DFT results

In experiments on Li2O (Fm-3m), the formation enthalpy is -592.6 kJ/mol, or -2.047 eV/atom (298 K, Knudsen effusion mass spectrometry). WC predicts that Li2O (Pn-3m) has a formation energy of -1.67 eV/atom.

GGA-PBEsol predicts that Ta5NbN6 (P-62m, no. 189) has a formation energy of -1.37 eV/atom.